PBEsol on HSE06 geometries run on SiO₂/GaN structure with polar interfaces, Ga dangling bond (backed by three N) (charge +1; 1.1 Å into the GaN from the interface at the Ga face (0001) of GaN; nearest its centre are Ga at 0.0 Å, N at 1.9 Å and N at 1.9 Å) in a stack (remark: atoms' shifts narrowly missed their lab check; one small model of the interface) finished: initial-state Ga 2p binding energy shift due to the defect, for a single atom 3.1 Å from the defect centre = 0.56 eV, average initial-state Ga 2p BE shift due to the defect for the 4 atoms in the lower-valued of 2 groups 3.2 Å from its center = 0.49 eV, initial-state Ga 2p BE shift due to the defect for the atom with the higher of 2 distinct values 3.2 Å from its center = 0.54 eV, initial-state O 1s binding energy shift due to the defect, for a single atom 3.4 Å from the defect centre = 0.56 eV, initial-state O 1s binding energy shift due to the defect, for a single atom 3.5 Å from the defect centre = 0.50 eV, initial-state N 1s binding energy shift due to the defect, for a single atom 3.6 Å from the defect centre = 0.40 eV